r²SCAN+rVV10 gives In2SnSe [I-42d] (at 600 K) a 50% thermal conductivity accumulation frequency at 100 nm grain size of 31 cm⁻¹ and a 90% thermal conductivity accumulation frequency at 100 nm grain size of 87 cm⁻¹.

r²SCAN+U predicts that FeAl(BO₃)₂ [R3̄, no. 148] (temperature: 300 K) has a 50% thermal conductivity accumulation frequency at 100 nm grain size of 163 cm⁻¹ and a 90% thermal conductivity accumulation frequency at 100 nm grain size of 362 cm⁻¹.

DFT-r2SCAN predicts that Ge [P43212] (at 300 K) has a 50% thermal conductivity accumulation frequency at 100 nm grain size of 64 cm⁻¹ and a 90% thermal conductivity accumulation frequency at 100 nm grain size of 140 cm⁻¹.

DFT-r2SCAN gives V₃AsTe₃ [P6₃/m, no. 176] (temperature: 300 K) a 50% thermal conductivity accumulation frequency at 100 nm grain size of 53 cm⁻¹ and a 90% thermal conductivity accumulation frequency at 100 nm grain size of 119 cm⁻¹.

r²SCAN+U gives Sr₃ZnNiO₆ [R3̄c, no. 167] (temperature: 600 K) a 50% thermal conductivity accumulation frequency at 100 nm grain size of 74 cm⁻¹ and a 90% thermal conductivity accumulation frequency at 100 nm grain size of 290 cm⁻¹.

DFT-r2SCAN gives LuBiO2 [R-3m] (at 300 K) a 50% thermal conductivity accumulation frequency at 100 nm grain size of 78 cm⁻¹ and a 90% thermal conductivity accumulation frequency at 100 nm grain size of 296 cm⁻¹.

DFT-r2SCAN gives SrGeO₃ (strontium metagermanate) [P2₁2₁2₁, no. 19] (temperature: 300 K) a 50% thermal conductivity accumulation frequency at 100 nm grain size of 58 cm⁻¹ and a 90% thermal conductivity accumulation frequency at 100 nm grain size of 385 cm⁻¹.

r²SCAN+rVV10 predicts that Cd2ZnSe2S [Cmc21] (at 300 K) has a 50% thermal conductivity accumulation frequency at 100 nm grain size of 38 cm⁻¹ and a 90% thermal conductivity accumulation frequency at 100 nm grain size of 101 cm⁻¹.

DFT-r2SCAN predicts that Sr₆ScGa(BO₃)₆ [R3̄, no. 148] (temperature: 600 K) has a 50% thermal conductivity accumulation frequency at 100 nm grain size of 60 cm⁻¹ and a 90% thermal conductivity accumulation frequency at 100 nm grain size of 209 cm⁻¹.

r²SCAN+rVV10 gives K3AuSe2 [R-3c] (at 300 K) a 50% thermal conductivity accumulation frequency at 100 nm grain size of 30 cm⁻¹ and a 90% thermal conductivity accumulation frequency at 100 nm grain size of 83 cm⁻¹.

DFT-r2SCAN gives SnP₂O₇ (stannic pyrophosphate) [P1̄, no. 2] (temperature: 600 K) a 50% thermal conductivity accumulation frequency at 100 nm grain size of 78 cm⁻¹ and a 90% thermal conductivity accumulation frequency at 100 nm grain size of 414 cm⁻¹.

r²SCAN+U predicts that ScV(PO₄)₂ [C2/m, no. 12] (temperature: 600 K) has a 50% thermal conductivity accumulation frequency at 100 nm grain size of 115 cm⁻¹ and a 90% thermal conductivity accumulation frequency at 100 nm grain size of 321 cm⁻¹.

DFT-r2SCAN predicts that Zr₂Se [Pnnm, no. 58] (temperature: 600 K) has a 50% thermal conductivity accumulation frequency at 100 nm grain size of 84 cm⁻¹ and a 90% thermal conductivity accumulation frequency at 100 nm grain size of 151 cm⁻¹.

DFT-r2SCAN predicts that MgZn₂TeO₆ [C2/c, no. 15] (temperature: 300 K) has a 50% thermal conductivity accumulation frequency at 100 nm grain size of 62 cm⁻¹ and a 90% thermal conductivity accumulation frequency at 100 nm grain size of 214 cm⁻¹.

DFT-r2SCAN predicts that KCaBe₂(BO₃)₂F [P3̄1c, no. 163] (temperature: 600 K) has a 50% thermal conductivity accumulation frequency at 100 nm grain size of 120 cm⁻¹ and a 90% thermal conductivity accumulation frequency at 100 nm grain size of 657 cm⁻¹.

DFT-r2SCAN predicts that CuZnRhF₆ [P4₂nm, no. 102] (temperature: 300 K) has a 50% thermal conductivity accumulation frequency at 100 nm grain size of 61 cm⁻¹ and a 90% thermal conductivity accumulation frequency at 100 nm grain size of 161 cm⁻¹.

r²SCAN+rVV10 gives CrAsSe₄ [C2/m, no. 12] (temperature: 600 K) a 50% thermal conductivity accumulation frequency at 100 nm grain size of 62 cm⁻¹ and a 90% thermal conductivity accumulation frequency at 100 nm grain size of 122 cm⁻¹.

r²SCAN+rVV10 predicts that ordered SnSe₀.₅S₁.₅ [Cm, no. 8] (temperature: 300 K) has a 50% thermal conductivity accumulation frequency at 100 nm grain size of 66 cm⁻¹ and a 90% thermal conductivity accumulation frequency at 100 nm grain size of 125 cm⁻¹.

DFT-r2SCAN predicts that ferroselite (iron diselenide) (temperature: 600 K) has a 50% thermal conductivity accumulation frequency at 100 nm grain size of 132 cm⁻¹ and a 90% thermal conductivity accumulation frequency at 100 nm grain size of 209 cm⁻¹.

DFT-r2SCAN gives Sr₃ScIrO₆ [R3̄c, no. 167] (temperature: 600 K) a 50% thermal conductivity accumulation frequency at 100 nm grain size of 85 cm⁻¹ and a 90% thermal conductivity accumulation frequency at 100 nm grain size of 276 cm⁻¹.

r²SCAN+U predicts that MoSiP₃O₁₁ [R3̄c, no. 167] (temperature: 300 K) has a 50% thermal conductivity accumulation frequency at 100 nm grain size of 57 cm⁻¹ and a 90% thermal conductivity accumulation frequency at 100 nm grain size of 195 cm⁻¹.

DFT-r2SCAN gives CsIn5S8 [C2/m] (at 300 K) a 50% thermal conductivity accumulation frequency at 100 nm grain size of 57 cm⁻¹ and a 90% thermal conductivity accumulation frequency at 100 nm grain size of 206 cm⁻¹.

r²SCAN+rVV10 gives CuAu-ordered copper indium ditelluride (temperature: 300 K) a 50% thermal conductivity accumulation frequency at 100 nm grain size of 46 cm⁻¹ and a 90% thermal conductivity accumulation frequency at 100 nm grain size of 88 cm⁻¹.

r²SCAN+U gives MnSi(BO₃)₂ [R3̄, no. 148] (temperature: 300 K) a 50% thermal conductivity accumulation frequency at 100 nm grain size of 149 cm⁻¹ and a 90% thermal conductivity accumulation frequency at 100 nm grain size of 419 cm⁻¹.

DFT-r2SCAN predicts that YSc3S6 [P21/m] (at 300 K) has a 50% thermal conductivity accumulation frequency at 100 nm grain size of 88 cm⁻¹ and a 90% thermal conductivity accumulation frequency at 100 nm grain size of 223 cm⁻¹.

DFT-r2SCAN gives RhAs₂ (rhodium diarsenide) [P2₁/c, no. 14] (temperature: 600 K) a 50% thermal conductivity accumulation frequency at 100 nm grain size of 103 cm⁻¹ and a 90% thermal conductivity accumulation frequency at 100 nm grain size of 188 cm⁻¹.

DFT-r2SCAN predicts that Ba₃Al₂F₁₂ [Pnnm, no. 58] (temperature: 300 K) has a 50% thermal conductivity accumulation frequency at 100 nm grain size of 43 cm⁻¹ and a 90% thermal conductivity accumulation frequency at 100 nm grain size of 310 cm⁻¹.

DFT-r2SCAN predicts that LaAsO4 [I41/a] (at 600 K) has a 50% thermal conductivity accumulation frequency at 100 nm grain size of 79 cm⁻¹ and a 90% thermal conductivity accumulation frequency at 100 nm grain size of 243 cm⁻¹.

DFT-r2SCAN predicts that La₂MgHfO₆ [P2₁/c, no. 14] (temperature: 600 K) has a 50% thermal conductivity accumulation frequency at 100 nm grain size of 58 cm⁻¹ and a 90% thermal conductivity accumulation frequency at 100 nm grain size of 266 cm⁻¹.

DFT-r2SCAN gives alpha-La₂WO₆ (temperature: 300 K) a 50% thermal conductivity accumulation frequency at 100 nm grain size of 41 cm⁻¹ and a 90% thermal conductivity accumulation frequency at 100 nm grain size of 172 cm⁻¹.

DFT-r2SCAN gives CaGe4O9 [C2] (at 600 K) a 50% thermal conductivity accumulation frequency at 100 nm grain size of 82 cm⁻¹ and a 90% thermal conductivity accumulation frequency at 100 nm grain size of 335 cm⁻¹.

r²SCAN+U predicts that Cu₂FeAlO₄ [P3̄m1, no. 164] (temperature: 600 K) has a 50% thermal conductivity accumulation frequency at 100 nm grain size of 141 cm⁻¹ and a 90% thermal conductivity accumulation frequency at 100 nm grain size of 383 cm⁻¹.